Q: What does r2SCAN+SOC give for the monoclinic Mg<sub>4</sub>PdBi (001) surface in C2/c, #15 (thickness t = 5.3 Å)?
A: The calculated band gap E<sub>g</sub> is 0.00 eV.

Q: What does HSE give for Cd2SSe in I-42d?
A: The calculated band gap E<sub>g</sub> is 1.79 eV.

Q: What does MACE-MPA-0 (machine-learned potential) give for tetragonal Li<sub>2</sub>TlCl<sub>3</sub> in P-4m2, #115?
A: The volume per atom is 24.2 A^3/atom.

Q: What does r²SCAN give for a neutral vacancy on the Hf sublattice in trigonal HfCo<sub>3</sub>Al<sub>2</sub> in P-3m1, #164 (36 atoms per supercell) (remark: doubtful)?
A: The density of states within about 0.4 eV of the Fermi energy is 0.462 states/eV per atom, the near-E<sub>F</sub> spin polarization is 23.54 %, the net spin magnetization integrated over the cell is 7.092 μB and the max. atomic spin moment m<sub>s</sub> is 1.427 μB.

Task: estimate the HSE result for the (010) surface of Y3Sc2InN6 in Cmmm (21.3 Å film).
Answer: calculated band gap E<sub>g</sub> 1.36 eV

Task: estimate the LDA result for tetragonal ScRhPtSn in I-4m2, #119 (remark: doubtful: it includes the strain energy of another functional's geometry).
Answer: heat of formation -0.92 eV atom⁻¹

Task: estimate the r²SCAN result for monoclinic Li<sub>2</sub>GeSO<sub>2</sub> in Cc, #9.
Answer: harmonic mean of the directional hole effective masses 1.408 m_0 and ΔH<sub>mix</sub> relative to Li<sub>2</sub>GeO<sub>3</sub> (Imm2) and Li<sub>2</sub>GeS<sub>3</sub> (Imm2) 116.0 meV/atom

Task: estimate the r²SCAN result for the tetragonal Sr<sub>4</sub>BiTe<sub>2</sub>Br (100) surface in I4/mmm, #139 (thickness t = 13.2 Å).
Answer: surface energy per unit area 0.34 J/m²

Task: estimate the r²SCAN result for a Ta-on-Zr substitution in cubic YZr<sub>3</sub>N<sub>4</sub> in Pm-3m, #221 (on 1 of 12 sublattice sites).
Answer: density of states within about 0.4 eV of the Fermi energy 0.299 states/eV per atom

Q: What does MACE-MPA-0+D3(BJ) (machine-learned potential) give for trigonal W<sub>4</sub>Se<sub>5</sub>Te<sub>3</sub> in P3m1, #156?
A: The C<sub>44</sub> is 13.34 GPa and the Poisson's ratio (Voigt–Reuss–Hill average) is 0.268.

Q: What does GGA-PBEsol give for orthorhombic EuFeO<sub>3</sub> in Pnma, #62 (remark: not the ground state)?
A: The total magnetic moment per atom is 1.90 μB per atom.
As measured, EuFeO3 (Pnma) has a saturation moment per atom of 0.008 μB (orthoferrite, in a saturating field, weak ferromagnetic moment of canted antiferromagnet).

Q: What does TASK give for I substituting for Te in KYTe2 in R-3m (1 in 14)?
A: The calculated widest gap in the density of states around E<sub>F</sub> is 2.573 eV and the calculated electronic gap between occupied and empty levels is 0.000 eV.